Computed values

cubic AlAsO4 (space group F-43m); r2SCAN; lowest optical-branch frequency at the BZ center (negative for an imaginary mode) -113.0 cm^-1